Within r²SCAN+rVV10 on rev-vdW-DF2 geometries, an ordered monolayer of the sulfonic acid C10H5F17O3S (R-SO3H → RSO3* + ½ H2, R = 1H,1H,2H,2H-perfluorodecyl) on bare Pt(111) (2.5 molecules per nm², 1 per cell) (remark: this kind of calculation missed its lab check; such changes were mostly too negative) is found to have a change in work function on coating of -0.38 eV. An ordered monolayer of the phosphonic acid C8H19O3P (R-PO(OH)2 → RPO3H* + H*, R = octyl, H* on a surface anion) on bare tetragonal SrTiO3(001), SrO-ended (3.3 molecules per nm², 1 per cell) was studied in rev-vdW-DF2 (remark: this kind of calculation missed its lab check; such changes were mostly too negative), where its change in work function on coating (the step in the vacuum level, with no band bending) equals 1.91 eV. An ordered monolayer of the carboxylic acid C3H6O2 (R-COOH → RCOO* + ½ H2, R = ethyl) on clean rhodium (111) surface (4.02 molecules per nm², 1 per cell) was studied in BEEF-vdW on rev-vdW-DF2 geometries (remark: this kind of calculation missed its lab check; such changes were mostly too negative), where its change in work function on coating equals -1.37 eV. An ordered monolayer of the phosphonic acid C12H27O3P (R-PO(OH)2 → RPO3H* + ½ H2, R = dodecyl) on clean TiC(100) (4.29 molecules per nm², 2 per cell) was studied in optB88-vdW on rev-vdW-DF2 geometries (remark: this kind of calculation missed its lab check; such changes were mostly too negative; noisy by about 0.05 eV), where its change in work function on coating equals -0.25 eV. An ordered monolayer of the alkyne C12H5F17 (R-C≡CH → RCC* + ½ H2, R = 1H,1H,2H,2H-perfluorodecyl) on bare Au(111) (2.29 molecules per nm², 1 per cell) was studied in optB88-vdW on rev-vdW-DF2 geometries (remark: this kind of calculation missed its lab check; such changes were mostly too negative; noisy by about 0.05 eV; without the herringbone reconstruction), where its change in work function on coating equals -0.62 eV. Within optB88-vdW on rev-vdW-DF2 geometries, an ordered monolayer of the alkene C20H40 (C-H* + R-CH=CH2 → C-CH2CH2R*, R = octadecyl) on H-passivated diamond(111) surface, with every outermost C atom capped by one H (5.21 molecules per nm², 2 per cell) (remark: this kind of calculation missed its lab check; such changes were mostly too negative) is found to have a change in work function on coating (the step in the vacuum level, with no band bending) of -0.44 eV. Within BEEF-vdW on rev-vdW-DF2 geometries, an ordered monolayer of the amine C8H19N (R-NH2 → RNH2*, R = octyl) on bare wurtzite ZnO(10-10) (2.98 molecules per nm², 1 per cell) (remark: this kind of calculation missed its lab check; such changes were mostly too negative) is found to have a change in work function on coating (the step in the vacuum level, with no band bending) of -2.04 eV. An ordered monolayer of the silanetriol C8H20O3Si (O-H* + R-Si(OH)3 → O-Si(OH)2R* + H2O, R = octyl) on hydroxylated monoclinic ZrO2(-111) at a bridging-OH density of 4.5 nm⁻² (2.25 molecules per nm², 1 per cell) was studied in BEEF-vdW on rev-vdW-DF2 geometries (remark: this kind of calculation missed its lab check; such changes were mostly too negative; the silanes aren't cross-linked; protons moved, so the layer isn't quite the equation's product; includes a rearrangement of the surface), where its change in work function on coating (the step in the vacuum level, with no band bending) equals -0.58 eV. Within BEEF-vdW on rev-vdW-DF2 geometries, an ordered monolayer of the carboxylic acid C7HF5O2 (R-COOH → RCOO* + ½ H2, R = pentafluorophenyl) on bare TiN(100) (3.2 molecules per nm², 2 per cell) (remark: this kind of calculation missed its lab check; such changes were mostly too negative) is found to have a change in work function on coating of 1.43 eV. An ordered monolayer of the carboxylic acid C12H22O2 (R-COOH → RCOO* + H*, R = undec-10-enyl, H* on a surface anion) on bare (101) surface of anatase TiO2 (3.45 molecules per nm², 2 per cell) was studied in optB88-vdW on rev-vdW-DF2 geometries (remark: this kind of calculation missed its lab check; such changes were mostly too negative), where its change in work function on coating (the step in the vacuum level, with no band bending) equals -0.99 eV. Within optB88-vdW on rev-vdW-DF2 geometries, an ordered monolayer of the carboxylic acid C19H38O2 (R-COOH → RCOO* + ½ H2, R = octadecyl) on clean ruthenium (0001) surface (3.97 molecules per nm², 1 per cell) (remark: this kind of calculation missed its lab check; such changes were mostly too negative; noisy by about 0.05 eV) is found to have a change in work function on coating of -1.65 eV. An ordered monolayer of the carboxylic acid C3H6O2 (R-COOH → RCOO* + ½ H2, R = ethyl) on clean aluminum (111) surface (3.63 molecules per nm², 1 per cell) was studied in r²SCAN+rVV10 on rev-vdW-DF2 geometries (remark: this kind of calculation missed its lab check; such changes were mostly too negative; a thicker slab binds a little more weakly), where its change in work function on coating equals -1.77 eV.